H interstitial in amorphous In-Ga-Zn-O (In:Ga:Zn = 1:1:4), sample #1 (156 atoms), Fermi level at the CBM, relative to ½H2 by DD-PBE0 (remark: a learned potential made the glass; the activation energy is too high, to judge by measurements) → lowest formation energy plus long-range migration barrier (charge +1) 0.62 eV
α-cristobalite SiO2(101) with 4.9 single silanols per nm², band of the rock of CH3 bonded to Si (mixed with the antisymmetric Si-C stretch of CH3 bonded to Si; the 3rd highest in wavenumber of 3 such; 2 modes per cell) at the reacting site before the step O-SiMe3* + AlMe3 → O-AlMe2* + SiMe4 (earlier: SiMe3(NMe2) binds at O-H and loses NMe2 as HNMe2), 1.6 nm² cell by rev-vdW-DF2 (remark: not checked against measurements; less sure, as it couples to atoms that were held) → infrared intensity (per cell, field normal to the surface) 0.4 km/mol
interstitial Mo in amorphous Y2O3, charge state q = +6, electron chemical potential at midgap, average over the cells' most stable sites by PBEsol on r2SCAN geometries (remark: not checked against measurements; a learned potential made the glass; the glass settled further in some cells) → solution energy (against bulk Mo) 2.09 eV, solution energy (against a free Mo atom) -5.03 eV
amorphous InGaZnO_x (In/Ga/Zn molar ratio 1/4/1), Ga atom (neighbours O at 1.85, 1.89 and 1.93 Å; H at 1.55 Å; nearest metal Zn at 3.10 Å; 1.55 Å from the defect) at an O vacancy holding two H (charge 0; as two H on metals; the missing O was bonded to 2 Ga and 1 Zn; nearest metals Ga at 1.8 Å, Ga at 2.4 Å, Zn at 2.6 Å, Ga at 3.0 Å and Ga at 3.6 Å) by r2SCAN ΔSCF (remark: not checked against measurements; a learned potential made the glass; includes a lasting rearrangement of the glass) → core-level Ga 2p binding-energy shift (relative to its element's mean in the defect-free film) 0.00 eV
Os in P63/mmc, Sc on Os's site at the I2 stacking fault on (0001) by r²SCAN (remark: this method missed its lab check) → change in the fault energy per 1% of sites (estimated for a dilute random solution) -35.2 mJ/m²
2H-MoTe2 (P63/mmc) with a substitutional Zr_Mo density of 5.4×10²⁰ cm⁻³ (4.17% of the Mo sublattice), bulk layered host, neutral dopants in periodic supercell geometry, lattice held at undoped r2SCAN+rVV10 values, site sym. mm2, w/o SOC by TASK on r2SCAN+rVV10 geometries (remark: not checked against measurements; another form is close in energy, and other methods may prefer it) → shift of the valence band edge on doping (aligned at the host's cores) 0.095 eV, spectral weight kept by the valence band edge 70 %, share of the valence band edge on Zr 3.0 %, spin splitting of the valence band edge (minority minus majority) 0.203 eV, shift of the conduction band edge on doping (aligned at the host's cores) 0.025 eV, spectral weight kept by the conduction band edge 91 %
subsurface Cl_i in TaSi2(10-12) (Si termination), Cl in its lowest-energy position at 2.15–4.3 Å depth, 1.0 atoms nm⁻² by BEEF-vdW on rescaled rev-vdW-DF2 geometries (remark: the same calculation in rev-vdW-DF2 missed its lab check on pure metals; metastable, as a structure with a displaced host atom lies over 1 eV lower; reference state: a host atom moved far off its site) → energy relative to Cl on the surface 8.41 eV
amorphous Ga-Zn oxide (Ga:Zn = 2:1), O atom (bonded to 1 Ga and 2 Zn at 1.82 to 1.94 Å), defect-free, quenched sample 5 by HSE06 on r2SCAN geometries (remark: such values missed their lab check; a learned potential made the glass) → quadrupole coupling C_Q of ¹⁷O 4.13 MHz